First-principles data

hexagonal lanthanum oxysulphide [P-3m1], +2.4% biaxial strain parallel to (0001); PBE+D3(BJ); hole mass (harmonic mean over directions): 2.048 m_e; energy relative to the unstrained cell: 12.17 meV/atom; mean in-plane stress, positive in tension: 3.960 GPa
elemental rubidium [I4/mmm]; PET-OMat-S (machine-learned potential); energy relative to the bcc structure: 0.00 meV/atom